Computed values

clean (110) facet of Mo, bis(ethylbenzene)molybdenum adsorbed on a full inhibitor layer of ethanol (bound by EtOH → C2H5O* + ½ H2; 5.9 per nm²), less one molecule per cell,, slab cell with a surface area of 1.54 nm² by r²SCAN+rVV10 (remark: the reference layer relaxed to a lower form) → shortest H···H distance between the molecule and an inhibitor 2.24 angstrom, vertical position of the precursor's Mo atom relative to the topmost non-hydrogen atom of the unperturbed layer, positive above 3.0 angstrom, Bader charge of the adsorbate 0.00 e
amorphous Al2O3 with 7.2 OH per nm², Mo(C6H6)2 adsorbed on a full inhibitor layer of aniline (bound by aniline + OH* → C6H6N* + H2O; 4.5 per nm²), 1.11 nm² cell by r²SCAN+rVV10 (remark: one patch of a glass that a learned potential made; the slab has a lower form) → shortest H···H distance between the molecule and an inhibitor 2.26 angstrom, vertical position of the precursor's Mo atom relative to the topmost non-hydrogen atom of the unperturbed layer, positive above 3.0 angstrom, Bader charge of the adsorbate 0.01 e
OH-terminated amorphous SiO2 (4.1 OH nm⁻²), methoxo(methyl)bis(methylcyclopentadienyl)hafnium adsorbed on a full inhibitor layer of butylphosphonic acid (bound by BuPO3H2 + OH* → PC4H10O3* + H2O; 3.4 per nm²), slab cell with a surface area of 1.45 nm² by r²SCAN+rVV10 (remark: one patch of a glass that a learned potential made; the slab has a lower form) → shortest H···H distance between the molecule and an inhibitor 2.13 angstrom, vertical position of the precursor's Hf atom relative to the topmost non-hydrogen atom of the unperturbed layer, positive above 0.5 angstrom, Bader charge of the adsorbate 0.01 e
clean (110) facet of W, dicarbonyl(methylcyclopentadienyl)(nitrosyl)molybdenum adsorbed on a full inhibitor layer of (dimethylamino)trimethylsilane (bound by SiMe3(NMe2) → SiC5H14N* + ½ H2; 2.0 per nm²), slab cell with a surface area of 1.48 nm² by r²SCAN+rVV10 → shortest H···H distance between the molecule and an inhibitor 2.14 angstrom, vertical position of the precursor's Mo atom relative to the topmost non-hydrogen atom of the unperturbed layer, positive above 2.0 angstrom, Bader charge of the adsorbate -0.04 e
clean (0001) facet of Ru, (1-ethyl-1,4-cyclohexadiene)(ethylbenzene)ruthenium adsorbed on a full inhibitor layer of bis(dimethylamino)dimethylsilane (bound by SiMe2(NMe2)2 → SiC6H17N2* + ½ H2; 1.9 per nm²), slab cell with a surface area of 1.57 nm² by r²SCAN+rVV10 → shortest H···H distance between the molecule and an inhibitor 2.11 angstrom, vertical position of the precursor's Ru atom relative to the topmost non-hydrogen atom of the unperturbed layer, positive above 2.7 angstrom, Bader charge of the adsorbate -0.01 e
TiN(100) (clean surface), bis(tert-butylimido)bis(dimethylamido)molybdenum adsorbed on a full inhibitor layer of pyridine (bound by pyridine → C5H4N* + ½ H2; 4.5 per nm²), slab cell with a surface area of 1.78 nm² by r²SCAN+rVV10 → shortest H···H distance between the molecule and an inhibitor 2.03 angstrom, vertical position of the precursor's Mo atom relative to the topmost non-hydrogen atom of the unperturbed layer, positive above 4.0 angstrom, Bader charge of the adsorbate 0.01 e
OH-terminated amorphous HfO2 (6.7 OH nm⁻²), (cyclopentadienyl)tris(dimethylamido)hafnium adsorbed on a full inhibitor layer of isopropanol (bound by iPrOH + OH* → C3H7O* + H2O; 5.0 per nm²), slab cell with a surface area of 1.19 nm² by r²SCAN+rVV10 (remark: one patch of a glass that a learned potential made) → shortest H···H distance between the molecule and an inhibitor 2.25 angstrom, vertical position of the precursor's Hf atom relative to the topmost non-hydrogen atom of the unperturbed layer, positive above 2.1 angstrom, Bader charge of the adsorbate 0.01 e
clean NiSi(010) facet (space group No. 62 in the Pnma setting, shortest lattice vector b), tricarbonyl(trimethylenemethane)ruthenium adsorbed on a full inhibitor layer of aniline (bound by aniline → C6H6N* + H*; 2.7 per nm²), slab cell with a surface area of 1.13 nm² by r²SCAN+rVV10 (remark: the slab has a lower form) → shortest H···H distance between the molecule and an inhibitor 2.13 angstrom, vertical position of the precursor's Ru atom relative to the topmost non-hydrogen atom of the unperturbed layer, positive above 0.4 angstrom, Bader charge of the adsorbate -0.08 e
clean (111) facet of Cu, bis(ethylcyclopentadienyl)ruthenium adsorbed on a full inhibitor layer of trichloro(propyl)silane (bound by Si(nPr)Cl3 → SiC3H7Cl2* + Cl*; 2.0 per nm²), slab cell with a surface area of 1.48 nm² by r²SCAN+rVV10 → shortest H···H distance between the molecule and an inhibitor 2.20 angstrom, vertical position of the precursor's Ru atom relative to the topmost non-hydrogen atom of the unperturbed layer, positive above 2.6 angstrom, Bader charge of the adsorbate 0.03 e
amorphous Si3N4 surface with 4.3 NH2 nm⁻² and 4.3 NH nm⁻², tricarbonyl(trimethylenemethane)ruthenium adsorbed on a full inhibitor layer of butanoic acid (bound by nPrCOOH + NH2* → C4H7O2* + NH3; 4.3 per nm²), slab cell with a surface area of 1.16 nm² by r²SCAN+rVV10 (remark: one patch of a glass that a learned potential made; the slab has a lower form) → shortest H···H distance between the molecule and an inhibitor 2.02 angstrom, vertical position of the precursor's Ru atom relative to the topmost non-hydrogen atom of the unperturbed layer, positive above 0.9 angstrom, Bader charge of the adsorbate 0.00 e